With optB88-vdW on rev-vdW-DF2 geometries, we obtain for an ordered monolayer of the alkyne C14H26 (R-C≡CH → RCC* + ½ H2, R = dodecyl) on clean NiAl(110) (molecules packed at 3.46 per nm², 2 to a cell) (remark: not checked against measurements; noisy by about 0.05 eV) a Φ$_{bare}$ of 4.90 eV.

With rev-vdW-DF2, we obtain for an ordered monolayer of the thiol C18H38S (R-SH → RS* + ½ H2, R = octadecyl) on unmodified aluminum (111) (molecules packed at 4.15 per nm², 2 to a cell) (remark: not checked against measurements) a Φ$_{bare}$ of 4.25 eV.

With optB88-vdW on rev-vdW-DF2 geometries, we obtain for an ordered monolayer of the phosphonic acid C10H6F17O3P (R-PO(OH)2 → RPO3H* + ½ H2, R = 1H,1H,2H,2H-perfluorodecyl) on bare Ti(0001) (2.69 molecules per nm², 1 per cell) (remark: not checked against measurements; r2SCAN+rVV10's magnetism here may be an artefact; noisy by about 0.05 eV) a Φ$_{bare}$ of 4.58 eV.

With optB88-vdW on rev-vdW-DF2 geometries, we obtain for an ordered monolayer of the phosphonic acid C11H26NO3P (R-PO(OH)2 → RPO3H* + ½ H2, R = 11-aminoundecyl) on unmodified iridium (111) (molecules packed at 5.24 per nm², 1 to a cell) (remark: not checked against measurements; noisy by about 0.05 eV) a Φ$_{bare}$ of 5.77 eV.

Calculations on an ordered monolayer of the amine C6H7N (R-NH2 → RNH2*, R = phenyl) on unmodified tantalum (110) (molecules packed at 4.35 per nm², 2 to a cell) with r²SCAN+rVV10 on rev-vdW-DF2 geometries (remark: not checked against measurements) yield a Φ$_{bare}$ of 5.01 eV.

Calculations on an ordered monolayer of the thiol C18H38S (R-SH → RS* + ½ H2, R = octadecyl) on unmodified copper (110) (molecules packed at 3.72 per nm², 1 to a cell) with rev-vdW-DF2 (remark: not checked against measurements) yield a Φ$_{bare}$ of 4.73 eV.

Calculations on an ordered monolayer of the phosphonic acid C4H11O3P (R-PO(OH)2 → RPO3H* + ½ H2, R = butyl) on clean θ-TaN(0001) (Ta-terminated) (molecules packed at 3.84 per nm², 2 to a cell) with r²SCAN+rVV10 on rev-vdW-DF2 geometries (remark: not checked against measurements) yield a Φ$_{bare}$ of 5.24 eV.

With optB88-vdW on rev-vdW-DF2 geometries, we obtain for an ordered monolayer of C6H6O (R-OH → RO* + ½ H2, R = phenyl) on unmodified rhodium (111) (molecules packed at 4.02 per nm², 2 to a cell) (remark: not checked against measurements; noisy by about 0.05 eV) a Φ$_{bare}$ of 5.45 eV.